Computed values

When LiCa<sub>2</sub>AlSe<sub>4</sub> (I-4) is calculated with PBEsol, the electron effective mass m* is 0.31 m₀.

When TaMoRuCo4Rh (Amm2) (-3% uniaxial strain along [100]) is calculated with HSE06, the atomic volume is 12.1 Å3/atom.

When Cd4Te3Se (P-43m) (+0.8% biaxial strain in the (001) plane) is calculated with B3LYP, the calculated smallest valence-to-conduction band gap at the same k-point is 1.611 eV.

We ran MS-PBEl on La<sub>3</sub>YLu<sub>2</sub>O<sub>9</sub> (P3m1) (remark: doubtful: it includes the strain energy of another functional's geometry) and found that its enthalpy of formation is -3.39 eV per atom.

When Mo<sub>15</sub>Sn<sub>2</sub>Se<sub>19</sub> (R-3c) ((0001) biaxial strain, ε = -2%) is calculated with r²SCAN (remark: without LO-TO splitting), the highest phonon wavenumber at q = 0 (without LO–TO splitting) is 312 1/cm.

When Li<sub>2</sub>HPS<sub>4</sub> (P1) (uniaxial [100] strain of -3%, laterally clamped) is calculated with PBEsol+D3, the calculated smallest valence-to-conduction band gap at the same k-point is 2.574 eV.

When YFeIn (C2/m) is calculated with PBEsol, the atomic volume is 20.3 Å3/atom.

We ran r²SCAN on CoRuP2 (P21/m) (-0.5% uniaxial strain along [010]) and found that its atomic volume is 12.5 Å3/atom.

We ran TASK on CdZn4Se5 (I-4m2) and found that its electron effective mass m* is 0.16 m₀.

When Sn<sub>3</sub>GeSi<sub>8</sub> (Cm) (uniaxially strained by -1.5% along [001]) is calculated with PET-OMat-S (machine-learned potential), the atomic volume is 25.7 Å3/atom.

We ran AM05 on AuSbO<sub>2</sub> (R-3m) ((0001) biaxial strain, ε = -3%) and found that its strain energy is 8.535 meV atom⁻¹ and its avg. in-plane stress (+ = tension) is -2.562 GPa.

When Sc2CoAs (Amm2) (+2.4% biaxial strain in the (010) plane) is calculated with HSE06, the atomic volume is 17.8 Å3/atom.